Crystal & Symmetry & Theory & Theoretical minimum direct energy gap [eV] & Theoretical band gap including spin-orbit coupling [eV] \\
\hline
monoclinic Br5 Mg1 Mn1 Tl1 & C2/c, monoclinic & HSE06 & 4.72 & 4.43 \\